First-principles data

Y$_5$Se$_6$ (C2/m)
functional: r2SCAN+rVV10
bulk modulus K: 68 GPa

V$_2$CrCo (P4/mmm)
functional: DFT-r2SCAN
bare conduction-electron plasma energy E$_p$: 4.68 eV
lowest unscreened intraband plasma energy over electric-field directions: 4.49 eV
lowest-energy plasmon: 12.71 eV
solar absorptance α$_s$ (opaque): 40 %
visible light transmittance of a 10 nm film: 12 %
energy width ΔE of the hyperbolic window: 0.00 eV

Sc$_3$Zn$_2$Sn (Cmmm)
functional: DFT-r2SCAN
atomic volume: 19.8 Å3/atom

Ca3Au3Ga2 (Cmcm)
functional: DFT-r2SCAN
real part of the relative permittivity at 633 nm: -8.2
Im(ε) at 633 nm: 16

Ce2NpN2Se2 (C2/m)
functional: DFT-r2SCAN
N(E$_F$): 0.10 per eV per atom

Ba$_3$CuSb$_2$O$_9$ (Cc)
functional: r2SCAN+U
EFG V$_{zz}$ (Cu): -20.1 ×10²¹ V/m²
η$_Q$(Cu): 0.12
Cu quadrupolar coupling magnitude: 107 MHz
highest pure quadrupole resonance frequency of copper: 53.6 MHz

Co$_2$SnTa$_4$Se$_{12}$ (C2/m)
functional: r2SCAN+rVV10
EFG V$_{zz}$ (Co): -4.77 ×10²¹ V/m²
η$_Q$(Co): 0.50
Co quadrupolar coupling magnitude: 48.5 MHz
highest pure quadrupole resonance frequency of cobalt: 10.1 MHz
EFG V$_{zz}$ (Sn): -5.20 ×10²¹ V/m²
η$_Q$(Sn): 0.35

Ca$_2$MgAu$_3$ (P-3m1)
functional: DFT-r2SCAN
per-atom electron population of the occupied Au(5d) states: 9.8
Au 5d-band center vs. E$_F$ (occupied states): -4.74 eV

La$_8$FeSn$_2$ (C2/m)
functional: DFT-r2SCAN
iron site moment: 1.57 μB

Ba$_2$CeRuO$_6$ (Fm-3m)
functional: DFT-r2SCAN
average QTAIM atomic volume of Ba: 22.9 Å^3
average QTAIM atomic volume of Ce: 14.9 Å^3
average QTAIM atomic volume of Ru: 10.4 Å^3
average QTAIM atomic volume of O: 13.1 Å^3

K$_2$AgFeCl$_6$ (P2$_1$/c)
functional: r2SCAN+U+rVV10
EFG V$_{zz}$ (K): -0.66 ×10²¹ V/m²
η$_Q$(K): 0.91
K quadrupolar coupling magnitude: 0.961 MHz
highest pure quadrupole resonance frequency of potassium: 0.542 MHz
EFG V$_{zz}$ (Ag): -0.72 ×10²¹ V/m²
η$_Q$(Ag): 0.50

Li$_4$Ca$_3$Cr$_2$N$_6$ (C2/m)
functional: DFT-r2SCAN
per-atom electron population of the occupied Cr(3d) states: 4.4
Cr 3d-band center vs. E$_F$ (occupied states): -3.68 eV
per-atom electron population of the occupied N(2p) states: 4.5
N 2p-band center vs. E$_F$ (occupied states): -3.88 eV

Sr2BiNbO6 (Pn-3)
functional: DFT-r2SCAN
EFG V$_{zz}$ (Bi): -1.13 ×10²¹ V/m²
η$_Q$(Bi): 0.00
Bi quadrupolar coupling magnitude: 11.5 MHz
highest pure quadrupole resonance frequency of bismuth: 1.92 MHz
EFG V$_{zz}$ (Nb): -0.38 ×10²¹ V/m²
η$_Q$(Nb): 0.00

TaSe4 (P4/mcc)
functional: DFT-r2SCAN
remark: metallic, and in good metals electrons carry most of the heat
K/μ: 1.42
longitudinal elastic wave velocity (v$_l$): 3.85 km s⁻¹
transverse elastic wave velocity v$_t$: 2.32 km s⁻¹
average sound velocity: 2.57 km s⁻¹
Debye characteristic temperature: 269 K
minimum lattice thermal conductivity κ$_{min}$: 0.59 W m⁻¹ K⁻¹

AgGe$_2$AsS$_6$ (C2/c)
functional: DFT-r2SCAN
effective mass of holes at 20° to the c-axis: 0.64 m0
effective mass of holes at 20° to the bc-plane normal: 0.82 m0
effective hole mass parallel to b: 2.5 m0

Ba$_3$In$_2$O$_5$Te (P4/mmm)
functional: DFT-r2SCAN
average Bader charge of Ba: 1.50 e
average Bader charge of In: 1.86 e
average Bader charge of O: -1.38 e
average Bader charge of Te: -1.35 e

LaMgMnSi$_2$ (I-4m2)
functional: DFT-r2SCAN
plasma frequency ω$_p$: 3.18 eV
rms electron group velocity at E$_F$: 5.28 ×10⁵ m/s
product of electrical resistivity ρ and carrier mean free path λ: 27.4 ×10⁻¹⁶ Ω m²
lowest free-carrier plasma energy: 2.94 eV
ħω_p (max): 3.59 eV
resistivity scaling figure of merit ρλ for the best axis: 19.6 ×10⁻¹⁶ Ω m²

CuZnCr$_4$Te$_8$ (F-43m)
functional: r2SCAN+rVV10
per-atom electron population of the occupied Te(5s) states: 1.8
Te 5s-band center vs. E$_F$ (occupied states): -11.27 eV
per-atom electron population of the occupied Te(5p) states: 4.5
Te 5p-band center vs. E$_F$ (occupied states): -2.84 eV

CaMnPH (P4/nmm)
functional: DFT-r2SCAN
slope of E$_g$ versus pressure: -52.5 meV/GPa
computed slope of E$_g$ versus the natural logarithm of volume: 2.77 eV
slope of ln(magnetic moment) vs. ln(volume): 0.42
bulk modulus (K): 52.7 GPa

Co$_2$MnSe$_6$ (C2/m)
functional: r2SCAN+rVV10
second-order elastic constant C$_{46}$: 5.9 GPa

ordered Ba$_{0.625}$Sr$_{0.375}$ (Pmm2)
functional: DFT-r2SCAN
first-neighbor distance r(Ba–Sr): 4.39 angstrom
Sr–Sr nearest-neighbor distance: 4.41 angstrom
Ba–Ba nearest-neighbor distance: 4.43 angstrom

Cs2O12Ru3U (#166)
functional: DFT-r2SCAN
magnitude of the Ru spin magnetic moment with spin-orbit coupling: 1.09 μB

Ca2Pt4InSi3 (P-4m2)
functional: DFT-r2SCAN
imaginary dielectric function ε$_2$ (interband only) at 3 eV: 6.3
imaginary dielectric function ε$_2$ (interband only) at 5 eV: 6.4

CsCuNpSe$_3$ (Cmcm)
functional: r2SCAN+rVV10
per-atom electron population of the occupied Cs(5p) states: 6.0
occupied Cs 5p band center relative to the valence band maximum: -8.21 eV
per-atom electron population of the occupied Cu(3d) states: 9.7
occupied Cu 3d band center relative to the valence band maximum: -1.76 eV
per-atom electron population of the occupied Np(6d) states: 2.4
per-atom electron population of the occupied Np(5f) states: 4.0

BiHfSe (C2/m)
functional: r2SCAN+rVV10
real part of the relative permittivity at 633 nm: -0.99
Im(ε) at 633 nm: 14

Li$_3$Pa$_3$HfSe$_8$ (R-3m)
functional: DFT-r2SCAN
magnitude of the Pa spin magnetic moment with spin-orbit coupling: 1.18 μB
magnitude of the Hf spin magnetic moment with spin-orbit coupling: 0.19 μB

LaAc$_3$S$_6$ (R-3)
functional: r2SCAN+rVV10
E$_f$: -2.47 eV/atom

Ca$_3$Al$_2$TiO$_8$ (P2$_1$)
functional: DFT-r2SCAN
average Bader charge of Ca: 1.59 e
average Bader charge of Al: 2.57 e
average Bader charge of Ti: 2.31 e
average Bader charge of O: -1.53 e

CaAuCd (Pnma)
functional: DFT-r2SCAN
EFG V$_{zz}$ (Ca): 1.28 ×10²¹ V/m²
η$_Q$(Ca): 0.24
Ca quadrupolar coupling magnitude: 1.26 MHz
highest pure quadrupole resonance frequency of calcium: 0.269 MHz
EFG V$_{zz}$ (Cd): -5.86 ×10²¹ V/m²
η$_Q$(Cd): 0.05

CaLa$_2$In$_2$ (P4/mbm)
functional: DFT-r2SCAN
interstitial electron count per f.u.: 0.10

Na3Mn2ScSe6 (C2/m)
functional: DFT-r2SCAN
manganese site moment: 4.01 μB
scandium site moment: 0.04 μB

SrMgRu$_2$Ge$_2$ (P4mm)
functional: DFT-r2SCAN
N(E$_F$): 0.36 per eV per atom